According to RPBE, the jump of one host Al atom into a neighboring Al vacancy in Al3Hf in I4/mmm (2.96 Å jump with fractional vector 0, -0.5, 0.25, from the 2b Al site to the 4d Al site, D022 structure) (remark: not checked against measurements) has a saddle-point energy relative to the initial state of 0.63 eV and an energy barrier for the reverse jump of 1.10 eV. At the GGA-PBEsol level, the vacancy-mediated V self-diffusion jump in Al<sub>3</sub>V in I4/mmm (D0_22 structure, jump vector (-1, 0, 0) in fractional coordinates, jump length 3.75 Å) (remark: not checked against measurements; not relaxed in its magnetic state) shows a saddle-point energy relative to the initial state of 6.56 eV. According to r²SCAN, the jump of one host Pt atom into a neighboring Pt vacancy in PtSi in Pnma (2.87 Å jump with fractional vector -0.5, 0, 0.12) (remark: not checked against measurements; the crystal distorts easily, so it may depend on the cell) has a saddle-point energy relative to the initial state of 2.26 eV. According to GGA-PBEsol, the vacancy-mediated Al self-diffusion jump in PdAl in P2<sub>1</sub>3 (jump vector (-0.19, 0.31, 0.5) in fractional coordinates, jump length 3.01 Å) (remark: not checked against measurements) has a saddle-point energy relative to the initial state of 1.02 eV. According to RPBE, the migration of a substitutional Ge impurity atom into a neighboring V_Al in Al in Fm-3m (jump vector (0, 0.5, 0.5) in fractional coordinates, jump length 2.83 Å) (remark: not checked against measurements) has a saddle-point energy relative to the initial state of 0.37 eV. According to r²SCAN, the jump of one host Y atom into a neighboring Y vacancy in YSi in Cmcm (3.69 Å jump with fractional vector -0.5, -0.22, -0.5) (remark: not checked against measurements) has a saddle-point energy relative to the initial state of 2.15 eV. At the GGA-PBEsol level, the vacancy-mediated Ru self-diffusion jump in Ru<sub>2</sub>Si in Pnma (migration path of length 2.69 Å and fractional vector [-0.5, 0, -0.08] within one Ru sublattice, Wyckoff position 4c, closest neighbor Si at 2.45 Å) (remark: not checked against measurements) shows a saddle-point energy relative to the initial state of 2.07 eV. At the RPBE level, the vacancy-mediated Al self-diffusion jump in Os<sub>2</sub>Al<sub>3</sub> in I4/mmm (Al(4e) → equivalent Al(4e), d = 2.68 Å, jump vector (-0.5, -0.5, 0.11) in units of a, b, c) (remark: not checked against measurements) shows a saddle-point energy relative to the initial state of 0.87 eV. At the r²SCAN level, the vacancy-mediated Ni self-diffusion jump in Ni<sub>2</sub>Si in Pnma (Ni(4c) → Ni(4c), d = 2.56 Å, jump vector (-0.13, 0, -0.35) in units of a, b, c, nearest neighbor Si at 2.32 Å from the initial site and 2.29 Å from the final site) (remark: not checked against measurements) shows a saddle-point energy relative to the initial state of 1.14 eV and an energy barrier for the reverse jump of 1.13 eV. At the RPBE level, the vacancy-mediated Ti self-diffusion jump in TiSi<sub>2</sub> in Fddd (3.19 Å hop along (0.25, 0.25, -0.25) in crystal coordinates, cell axes labeled in order of increasing length) (remark: not checked against measurements) shows a saddle-point energy relative to the initial state of 3.57 eV. At the r²SCAN level, the jump of one host Al atom into a neighboring Al vacancy in Al5W in P6322 (2.74 Å jump with fractional vector 0, -0.33, 0.25, from the 2d Al site to the 6g Al site) (remark: not checked against measurements) shows a saddle-point energy relative to the initial state of 1.09 eV and an energy barrier for the reverse jump of 0.66 eV. At the GGA-PBEsol level, the vacancy-mediated Os self-diffusion jump in OsAl in Pm-3m (jump vector (1, 0, 0) in fractional coordinates, jump length 3 Å) (remark: not checked against measurements) shows a saddle-point energy relative to the initial state of 2.93 eV. At the GGA-PBEsol level, the jump of one solute Mn atom into a neighboring Ru vacancy in Ru in P63/mmc (2.64 Å jump with fractional vector 0.33, 0.67, 0.5) (remark: not checked against measurements) shows a saddle-point energy relative to the initial state of 1.46 eV. At the RPBE level, the vacancy-mediated Zr self-diffusion jump in Zr<sub>2</sub>Si in I4/mcm (jump vector (0.18, 0.18, -0.5) in fractional coordinates, jump length 3.17 Å) (remark: not checked against measurements; not relaxed in its magnetic state) shows a saddle-point energy relative to the initial state of 1.56 eV. At the r²SCAN level, the migration of a substitutional Zr impurity atom into a neighboring V_Au in Au in Fm-3m (jump vector (0, 0.5, 0.5) in fractional coordinates, jump length 2.92 Å) (remark: not checked against measurements; may depend on the cell's size) shows a saddle-point energy relative to the initial state of 0.98 eV. According to r²SCAN, the jump of one solute Pt atom into a neighboring Ag vacancy in Ag in Fm-3m (2.9 Å jump with fractional vector 0, 0.5, 0.5) (remark: not checked against measurements) has a saddle-point energy relative to the initial state of 1.07 eV. At the RPBE level, the vacancy-mediated Al self-diffusion jump in Al<sub>2</sub>Y in Fd-3m (jump vector (0, -0.25, 0.25) in fractional coordinates, jump length 2.78 Å) (remark: not checked against measurements) shows a saddle-point energy relative to the initial state of 0.78 eV. According to GGA-PBEsol, the migration of a substitutional Ru impurity atom into a neighboring V_Nb in Nb in Im-3m (jump vector (0.5, 0.5, 0.5) in fractional coordinates, jump length 2.86 Å) (remark: not checked against measurements) has a saddle-point energy relative to the initial state of 1.32 eV. According to r²SCAN, the vacancy-mediated Zr self-diffusion jump in ZrSi<sub>2</sub> in Cmcm (jump vector (0, -0.21, -0.5) in fractional coordinates, jump length 3.64 Å) (remark: not checked against measurements; another atom leaves its site on the way) has a saddle-point energy relative to the initial state of 5.40 eV. At the r²SCAN level, the migration of a substitutional Al impurity atom into a neighboring V_W in W in Im-3m (jump vector (0.5, 0.5, 0.5) in fractional coordinates, jump length 2.74 Å) (remark: not checked against measurements) shows a saddle-point energy relative to the initial state of 0.69 eV. At the GGA-PBEsol level, the jump of one solute Cr atom into a neighboring Rh vacancy in Rh in Fm-3m (2.69 Å jump with fractional vector 0, 0.5, 0.5) (remark: not checked against measurements) shows a saddle-point energy relative to the initial state of 1.58 eV. At the GGA-PBEsol level, the vacancy-mediated Hf self-diffusion jump in HfSi<sub>2</sub> in Cmcm (jump vector (0, 0, -1) in fractional coordinates, jump length 3.64 Å) (remark: not checked against measurements; another atom leaves its site on the way) shows a saddle-point energy relative to the initial state of 5.72 eV. At the r²SCAN level, the jump of one solute Re atom into a neighboring Ta vacancy in Ta in Im-3m (2.86 Å jump with fractional vector 0.5, 0.5, 0.5) (remark: not checked against measurements) shows a saddle-point energy relative to the initial state of 1.44 eV. At the GGA-PBEsol level, the vacancy-mediated Al self-diffusion jump in Al<sub>3</sub>Ir in P6<sub>3</sub>/mmc (Al(4f) → equivalent Al(4f), d = 2.64 Å, jump vector (0, 0, 0.34) in units of a, b, c) (remark: not checked against measurements; the lattice has imaginary phonons in one or more functionals; sensitive to the k-points) shows a saddle-point energy relative to the initial state of 0.56 eV.